Calculated properties

SnInF$_{3}$ [Cm, #8] was studied in r2SCAN+rVV10, where its volume equals 19.2 Å3/atom.

ordered Ba$_{0.5}$Sr$_{0.5}$CuP [P-3m1, #164] was studied in DFT (r2SCAN), where its real part ε$_{1}$ of the complex permittivity for 633 nm light equals 13 and its imaginary part of the dielectric function at 633 nm equals 7.8.